Compound  Symmetry  Method  Result
ZnTaNbO6  No. 18  r2SCAN meta-GGA  shear modulus G 70.9 GPa; Young's modulus of elasticity 186 GPa; Poisson ratio (ν) 0.31; ρ 7.06 g/cm³; bulk modulus (K) 161 GPa; Ranganathan–Ostoja-Starzewski anisotropy index 0.15
La2AgBiS5  Pnma  r2SCAN meta-GGA  zz component of the Ag electric-field-gradient tensor in its principal axis system 9.74 ×10²¹ V/m²; EFG asymmetry (Ag) 0.96; zz component of the Bi electric-field-gradient tensor in its principal axis system -1.04 ×10²¹ V/m²; EFG asymmetry (Bi) 0.23; magnitude of e²qQ/h at the Bi site 10.7 MHz; highest-frequency Bi NQR line 1.77 MHz